Simulation summary

compound, method, shortest bond from adsorbate Cu to surface Al [Å], shortest bond from adsorbate Cu to surface Cu [Å], shortest bond from adsorbate C to surface Cu [Å], shortest bond from adsorbate C to surface Al [Å], longest C-C bond length within the adsorbate [Å], Cu-C bond length within the adsorbate [Å]
Cu(cyclo[CCHCHCHCH]) adsorbed on Al/Cu-terminated θ-CuAl2(101), rev-vdW-DF2, 2.47, 2.61, 2.02, 2.05, 1.49, 2.13